{"formula": "2H-AgInO2", "sg": "P63/mmc", "case": "-2% biaxial strain in the (0001) plane", "xc": "PBE", "remark": "doubtful: the gap is so narrow that the bands may be inverted", "m_h* (harmonic average over directions) [m_0]": 1.181}
{"formula": "Bi2RuFeO6", "sg": "P4/mmm", "xc": "PBE", "density of states within about 0.2 eV of the Fermi energy [states/eV per atom]": 0.410, "spin polarization near the Fermi level [%]": -48.53, "largest on-site spin moment [μ_B]": 3.479}